Simulation summary

Formula, Space group, Case, Theory, Remark, Result, expt.
Sn2BaO3, Imma, -, r2SCAN meta-GGA, -, hole mass (harmonic mean over directions) 0.387 m_e, -
BeMn2O3, Imm2, -, HSE06 hybrid DFT, not the ground state, mean electron effective mass 0.34 m_e, -
AlW3Ti4, Pmmm, -, WC, -, density of states within about 0.2 eV of the Fermi level 1.064 states/eV per atom, -
MoV2O8, Cmm2, uniaxial strain ε = -1% along [100], DFT (PBEsol), -, "energy relative to the unstrained cell 0.851 meV/atom; uniaxial stress, positive in tension -2.053 GPa", -
In2RhLa, Cmcm, -, PBEsol+DMFT, -, largest lasting moment of a d shell in the paramagnet 0.039 μB; largest instantaneous moment of a d shell 1.153 μB; mass enhancement of the quasiparticles 1.027, -
scheelite VLuO4, -, pressure: 20 GPa, rev-vdW-DF2, -, calculated smallest direct gap 2.505 eV, VLuO4 (I41/amd) at ambient pressure: band gap 3.8 eV (single crystal)
SnTi2Sr3O9, P-3m1, -, r2SCAN+rVV10, -, mean electron effective mass 1.28 m_e, -
stannite ZnCu2GeS4, I-42m, uniaxial strain ε = +2.4% along [001], DFT (PBEsol), without LO-TO splitting, highest zone-center phonon frequency 366 cm-1, -
C3Si2, Imm2, -, HSE06 hybrid DFT, -, volume 9.4 Å³/atom, -
Zn2CdO3, Immm, -, MACE-MPA-0 (machine-learned potential), -, volume 12.8 Å³/atom, -
MgLiBN2, I-4m2, -, DFT-LDA, -, volume 12.2 Å³/atom, -
ordered MgS0.2Te0.8, I-4m2, -, PBEsol+D3(BJ), -, calculated smallest direct gap 2.405 eV, -
ordered Na0.8Cs0.2I, Immm, -, HSE06 hybrid DFT, -, volume 39.9 Å³/atom, -
Mg4S2SeTe, Amm2, -, HSE06 hybrid DFT, -, lattice constant a 4.202 Å; lattice constant b 8.410 Å; lattice constant c 11.81 Å; density 2.926 g/cm³; mean distance to the nearest neighbour 2.522 Å, -
GaPdYMg, F-43m, -, DFT (PBEsol), -, density of states within about 0.2 eV of the Fermi level 0.495 states/eV per atom; mean Fermi velocity 6.311 10⁵ m/s; shear modulus (Hill average) 28.28 GPa; Young's modulus (Hill average) 76.24 GPa; elastic constant C11 107.1 GPa; elastic constant C12 71.79 GPa, -
NbTa2, I4/mmm, -, HSE03+SOC, without LO-TO splitting, highest zone-center phonon frequency 186 cm-1, -